Computed values

* the aqueous equilibrium [Mn(HO2)(H2O)5]²⁺ + HO2⁻ ⇌ [Mn(HO2)2(H2O)4]⁺ + H2O, ligand, in any protonation state: peroxide: ωB97M-V/C-PCM//B3LYP-D4 with no outer waters (remark: the same calculation in ωB97M-V/SMD missed its lab check; spin-contaminated) log10 of the association constant at 25 °C 26.5
* an O vacancy near the interface of HfO2 on Si(001), 4.2 Å into the amorphous HfO2 from interface 2, the lower (001) face of Si against HfO2, at a site bonded to 3 Hf: HSE06 (remark: one site in one model; one charge is only metastable; the defect moves or rebonds away from this site; not converged with the cell's size; a lower structure may be missing; this method missed its lab check) (+2/0) charge transition level above the a-HfO2 VBM 4.32 eV, trap level (+2/0) below E_C of a-HfO2 1.23 eV